crystal  space group  case  method  remark  result
lanthanum-doped wurtzite AlN (16.7% of cation sites)  -  (0001) film at -1% biaxial strain, one quasi-random Al40La8N48 cell  DFT-PBEsol  the same calculation in HSE06 missed its lab check  calculated band gap (counting any defect levels) 2.26 eV
the gas-phase dissociative ionization e⁻ + SnCl2(NMe2) → SnCl(NMe2)⁺ + Cl + 2 e⁻  -  -  PBE0-D3(BJ)//ωB97X-D3(BJ)  not checked against measurements; a structure keeps a stray imaginary mode  thermodynamic threshold energy at 0 K 10.05 eV
amorphous InGaZnO4 (cooled at 3 K/ps)  -  O atom (of a hydroxyl; neighbours In at 2.22 Å (which has 6 O), In at 2.25 Å (6 O), Zn at 2.32 Å (5 O); H at 0.976 Å; 0.98 Å from the defect) at interstitial H (charge +1; as a hydroxyl; nearest metals Zn at 2.3 Å, In at 2.7 Å, In at 2.7 Å, In at 2.8 Å and Zn at 3.0 Å)  HSE06 ΔSCF on r2SCAN geometries  a learned potential made the glass; without the cell's charged background, about 0.2 eV higher per unit of positive charge  O 1s core-level binding energy shift relative to the O average in the defect-free film 1.03 eV
gaseous NbEtCl4  -  name: tetrachloro(ethyl)niobium  binary-encounter-Bethe (BEB) theory on Hartree-Fock orbitals with an ωB97M-V threshold  not checked against measurements; Hartree-Fock's electronic state may differ from DFT's  total electron-impact ionization cross section at the peak 20.9 Å²; electron ionization (EI) cross-section peak energy 74 eV
monoclinic HfO2  P21/c  S on O's site, on the O site with 3 Hf neighbours at a mean 2.08 Å, net spin 0 μB at charge +6 and 1 μB at charge +5, in a metastable form at charge +5  DFT-r2SCAN  it has rearranged away from the named sites; the same atoms are lower as another defect; one charge is never the lowest (negative U); an unsure charge correction; such values missed their lab check  Franck–Condon relaxation energy in charge state +6 after a vertical transition from charge state +5 2.50 eV; Huang–Rhys factor on the q = +6 potential energy surface, starting from the q = +5 structure 41; ħω_eff, charge state q = +6, along the +6/+5 configuration coordinate 59 meV; Franck–Condon relaxation energy in charge state +5 after a vertical transition from charge state +6 1.59 eV; Huang–Rhys factor on the q = +5 potential energy surface, starting from the q = +6 structure 48; ħω_eff, charge state q = +5, along the +6/+5 configuration coordinate 29 meV
free pair of neutral selenium and cadmium atoms  -  lowest electronic state found, head-on collision, by centre-of-mass energy  scalar-relativistic r2SCAN  not checked against measurements  r_min at 1 eV 1.930 Å; r_min at 3 eV 1.820 Å; r_min at 10 eV 1.622 Å; r_min at 30 eV 1.392 Å; r_min at 100 eV 1.126 Å; r_min at 300 eV 0.898 Å
the reaction SiCl2F2* → SiClF2* + Cl* on Si-terminated C54-TiSi2(111)  -  -  rev-vdW-DF2  this method missed its lab check  intrinsic activation energy of the surface step, from the adsorbed reactant 0.60 eV; ETS relative to the gas-phase reactant 0.29 eV
the gas-phase dissociative ionization e⁻ + AsCl2(NEtMe) → AsCl2 + NEtMe⁺ (rearranged) + 2 e⁻  -  -  CCSD(T)//ωB97X-D3(BJ)  not checked against measurements  thermodynamic threshold energy at 0 K 7.86 eV
alpha-quartz SiO2  P3221  As on Si's site next to interstitial O, charge 0, spin 1/2, about C1 symmetry, nucleus: O with 1 As at 1.72 Å, part of the defect and with the most spin  r2SCAN on HSE06 geometries  in a test radical the isotropic part was over 25% off the all-electron value  isotropic part of the ¹⁷O hyperfine tensor -80.6 MHz; anisotropic ¹⁷O hyperfine coupling constant b (A∥ = a + 2b) -125 MHz
Cu(111) with adsorbed AlI  -  -  optB88-vdW//rev-vdW-DF2  the same calculation in rev-vdW-DF2 missed its lab check on binding energies  ΔG_ads (harmonic approximation, 200 °C, 10 Pa) -0.97 eV; ΔG_ads (harmonic approximation, 300 °C, 10 Pa) -0.73 eV; ΔG_ads (harmonic approximation, 400 °C, 10 Pa) -0.49 eV
a vacancy of Te in free-standing monolayer 2H-MoTe2  -  -  DFT-HSE06  such sites, shapes and spins missed their lab check  N_↑ − N_↓ (q = +1) 1 Bohr magnetons; N_↑ − N_↓ (q = 0) 0.0 Bohr magnetons; N_↑ − N_↓ (q = -2) 2 Bohr magnetons
Sc- and V-codoped o-ZrO2 (Pca2₁), Sc at 9.38% and V at 9.38% of the cation sublattice  -  stress-free, one quasi-random Zr26Sc3V3O64 cell, single domain, axis 1 the long one and 3 along the polarization as counted from fluorite  DFT (LDA)  not checked against measurements  elastic stiffness coefficient c11 (Voigt notation) 234 GPa; elastic stiffness coefficient c22 (Voigt notation) 331 GPa; elastic stiffness coefficient c33 (Voigt notation) 292 GPa; elastic stiffness coefficient c23 (Voigt notation) 87 GPa; elastic stiffness coefficient c13 (Voigt notation) 25 GPa; elastic stiffness coefficient c12 (Voigt notation) 80 GPa